Computed values

- MnMgSe$_2$ [Pmma]: r²SCAN magnetic moment 0.00 Bohr magnetons per atom
- SnPtSe [Pca2$_1$]: r²SCAN magnetic moment 0.00 Bohr magnetons per atom